DFT results

Calculations on an O atom (bonded to 1 Ga and 2 Zn; 3.62 Å from the defect) at an O vacancy holding one H (charge +1; as H on metal; the missing O was bonded to 3 Ga; nearest metals Ga at 1.9 Å, Ga at 2.4 Å, Ga at 2.8 Å, Zn at 2.9 Å and Zn at 3.4 Å) in a-GaZnO (Ga:Zn = 1:1) with DFT-r2SCAN (remark: not checked against measurements; a learned potential made the glass; without the cell's charged background, about 0.2 eV higher per unit of positive charge; with the core hole its sign may differ) yield an O 1s binding energy shift in the initial-state approximation, relative to the O mean in the pristine film of -0.07 eV and an O 1s binding energy shift in the initial-state approximation, relative to the same atom without the defect of -0.01 eV.
With DFT-r2SCAN, we obtain for an O atom (bonded to 1 In and 2 Ga; 2.95 Å from the defect) at an O vacancy holding one H (charge +1; as H on metal; the missing O was bonded to 2 Ga and 1 Zn; nearest metals Ga at 1.8 Å, Zn at 2.0 Å, Ga at 2.8 Å, Zn at 3.3 Å and Ga at 3.5 Å) in In-Ga-Zn oxide (amorphous, 1:3:2 metal atomic ratio) (remark: not checked against measurements; a learned potential made the glass; includes a lasting rearrangement of the glass; without the cell's charged background, about 0.2 eV higher per unit of positive charge; with the core hole its sign may differ) an O 1s binding energy shift in the initial-state approximation, relative to the O mean in the pristine film of 0.45 eV and an O 1s binding energy shift in the initial-state approximation, relative to the same atom without the defect of -0.07 eV.